Calculations on the O3/β-Si3N4(0001) adsorption system with site densities of 6.0 per nm² for OH and 6.0 per nm² for NH (0.67 intact molecules per nm²) with RPBE-D3//r2SCAN+rVV10 (remark: not checked against measurements; the gap nearly closes, so it's sensitive to the cell and method; the surface is metastable, as it has a lower form) yield an E_ads (negative for stable adsorption) of -0.25 eV.
With r2SCAN+rVV10, we obtain for H2S/anatase-TiO2(101), clean surface (0.86 intact molecules per nm²) (remark: not checked against measurements) an E_ads (negative for stable adsorption) of -0.75 eV.
Calculations on SiCl4 on the AlN(0001) surface with 3/4 ML OH and 1/4 ML H2O on the top Al atoms (1.00 intact molecules per nm²) with RPBE-D3//r2SCAN+rVV10 (remark: not checked against measurements; partly dissociated, with a bond stretched by over 18%; the slab has an unscreened polarization field; the surface is metastable, as it has a lower form; a bond of the surface opens) yield an E_ads (negative for stable adsorption) of -0.18 eV.
With HSE06-D3//r2SCAN+rVV10, we obtain for CF2 at the OH-terminated 4H-SiC(0001) surface, one OH per topmost Si (1.02 intact molecules per nm²) (remark: not checked against measurements; an idealized termination; at best metastable, as a reacted form is lower in r2SCAN+rVV10) an E_ads (negative for stable adsorption) of -0.27 eV.
Calculations on EtNH2 adsorbed on bare α-Al2O3(0001) (0.73 intact molecules per nm²) with RPBE-D3//r2SCAN+rVV10 yield an E_ads (negative for stable adsorption) of -1.95 eV.
Calculations on SiH2(NEt2)2 adsorbed on amorphous SiO2 with 4.1 OH per nm² (0.69 intact molecules per nm²) with ωB97M-V//r2SCAN+rVV10 (remark: the same calculation in r2SCAN+rVV10 missed its lab check; one small patch, and a learned potential made the glass; the surface is metastable, as it has a lower form) yield an E_ads (negative for stable adsorption) of -1.21 eV.
With r2SCAN+rVV10//rev-vdW-DF2, we obtain for N2_ads on molybdenum (321) (remark: the same calculation in rev-vdW-DF2 missed its lab check) an adsorption energy (negative values indicate binding) of -2.03 eV and a formation energy with NH3(g) and H2(g) as reference states of -0.05 eV.
Calculations on MgCp2 adsorbed on Si(100)-(2×1), with one Cl on each dimer atom (0.85 intact molecules per nm²) with RPBE-D3//r2SCAN+rVV10 (remark: not checked against measurements) yield an E_ads (negative for stable adsorption) of -0.42 eV.
Calculations on Si-terminated PtSi(011) slab (axes b < a < c) carrying adsorbed CH4 with optB88-vdW//rev-vdW-DF2 (remark: the same calculation in rev-vdW-DF2 missed its lab check) yield an adsorption energy (negative values indicate binding) of -0.19 eV.
Calculations on CO* on Ru(0001) at a CO precoverage of 5.9 nm⁻² (slab cell with a surface area of 1.02 nm²) with optB88-vdW//rev-vdW-DF2 (remark: the same calculation in rev-vdW-DF2 missed its lab check on clean surfaces) yield an adsorption energy (negative values indicate binding) of -1.87 eV and a change in adsorption energy relative to the clean surface (positive = weaker binding) of 0.12 eV.
With RPBE-D3//r2SCAN+rVV10, we obtain for WF6/a-InGaZnO4 with 6.9 surface OH groups per nm² (0.86 intact molecules per nm²) (remark: not checked against measurements; one small patch, and a learned potential made the glass; the surface is metastable, as it has a lower form; a bond of the surface opens) an E_ads (negative for stable adsorption) of -1.35 eV.
Calculations on the cyclo-CH(SiCl3)CHCHCHCH adsorption structure on CoSi(100) with Co/Si surface termination with r2SCAN+rVV10//rev-vdW-DF2 (remark: the same calculation in rev-vdW-DF2 missed its lab check; the slab's lower magnetic state isn't used) yield an adsorption energy (negative values indicate binding) of -1.77 eV and a formation energy w.r.t. HCl(g) + SiH4(g) + CH4(g) + H2(g) of 2.31 eV.